First-principles data

Calculations on substitutional antimony on the tellurium site in CsRbHgTe [#216] (1 in every 8 substituted) with DFT (PBEsol) yield a total magnetization of the cell of 1 μB.